Simulation summary

F2 on F- and NH-terminated β-Si3N4(0001) (6.0 and 6.0 per nm², respectively), coverage 0.67 per nm², reacted: split into F (on N) and F (on Si), 1 F-F bond opened by HSE06-D3//r2SCAN+rVV10 (remark: not checked against measurements; other products may be lower) → reactive adsorption energy from the gas (negative if exothermic) -2.01 eV
amorphous HfO2 with 6.7 OH/nm², reaction HfCl4 → HfCl3* + Cl* at a full inhibitor layer of butylamine (bound by BuNH2 + OH* → C4H10N* + H2O; 4.2 per nm²), less one molecule per cell,, 1.19 nm² cell by optB88-vdW//r2SCAN+rVV10 (remark: not checked against measurements; one patch of a glass that a learned potential made) → reaction energy (from the separated reactants to the adsorbed products) -1.75 eV
gas-phase reaction Zn(acac)2(thf) → Zn(acac)2 + THF, acac: acetylacetonato, thf: tetrahydrofuran by ωB97M-V//PBE0-D3(BJ) (remark: not checked against measurements) → bond dissociation enthalpy at 298 K 28.9 kJ/mol, Gibbs energy of reaction at 298 K and 1 bar -18 kJ/mol, Gibbs energy of reaction at 500 K and 1 bar -53 kJ/mol, Gibbs energy of reaction at 700 K and 1 bar -87 kJ/mol
COS adsorbed on the bare (110) facet of W, coverage 0.88 per nm², intact by vdW-DF2 (remark: the same calculation in r2SCAN+rVV10 missed its lab check; at best metastable, as a reacted form is lower in r2SCAN+rVV10) → adsorption energy (negative if bound) -1.75 eV
the reaction SiH2Cl2* → SiH2Cl* + Cl* on Rh(111) by harmonic transition-state theory on optB88-vdW//rev-vdW-DF2 (remark: the same calculation in rev-vdW-DF2 missed its lab check on barriers; it probably has a faster way to split; only an estimate, as no saddle converged; a reactant or product has no intact minimum) → log10 of the backward rate constant in s⁻¹ (300 °C, per site at unit coverages) 0.3
gas-phase reaction CoCp2 + Si(OH)4 → Co(OSi(OH)3)Cp + CpH, second reactant: a molecular model of a silanol, in a model with no Si-H; surface modeled: silica by ωB97M-V//ωB97X-D3(BJ) (remark: not checked against measurements; part of the path wasn't followed, so the barrier may be higher) → activation enthalpy at 298 K (from separated reactants, doublet path) 83.5 kJ/mol
gas-phase reaction cyclo[C(CH3)CH2CH2CH2CH2CH] → cyclo[C(CH3)CH2CH2CH2CHCH] + H by ωB97M(2)//PBE0-D3(BJ) (remark: not checked against measurements) → reaction enthalpy at 298 K 352.2 kJ/mol
amorphous indium gallium zinc oxide with an atomic ratio of In:Ga:Zn = 1:1:4, Zn atom (bonded to 4 O at 1.97 to 2.04 Å), defect-free, quenched sample 2 by HSE06 on r2SCAN geometries (remark: such values missed their lab check; a learned potential made the glass) → quadrupole coupling C_Q of ⁶⁷Zn 11.8 MHz
InGaZnO4 in the amorphous phase, Zn atom (bonded to 5 O at 1.94 to 2.40 Å), defect-free, quenched sample 1 by HSE06 on r2SCAN geometries (remark: such values missed their lab check; a learned potential made the glass) → quadrupole coupling C_Q of ⁶⁷Zn -17.5 MHz
amorphous SiO2 with 4.1 OH/nm², Mo(CO)6 adsorbed on a full inhibitor layer of butyl(dimethylamino)dimethylsilane (bound by SiMe2(nBu)(NMe2) + H* → SiC6H15* + C2H7N; 2.1 per nm²), less one molecule per cell,, 1.45 nm² cell by ωB97M-V//r2SCAN+rVV10 (remark: not checked against measurements; one patch of a glass that a learned potential made; the slab has a lower form) → molecular adsorption energy (negative if bound) -0.60 eV
reaction Si(SiH3)F2-SiH3 + HF (Si-Si cleavage, aqueous, Si cluster model), 4 further explicit waters, etchant at 1 mol/L, associative path by r2SCAN-D4/SMD//B3LYP-D4 (remark: this method missed its lab check; the change with temperature is unreliable) → log10 of the Eyring rate per bond in s⁻¹ (80 °C, 1 mol/L of etchant) 2.6
reaction Al(CH3)3Cl* + TiCpCl2* → Ti(CH3)CpCl2* + Al(CH3)2Cl* on Al-terminated Al3Ti(110) by optB88-vdW//rev-vdW-DF2 (remark: this method puts whole depositions too far uphill; an adsorbate has partly split) → reaction energy (each species adsorbed separately) 0.45 eV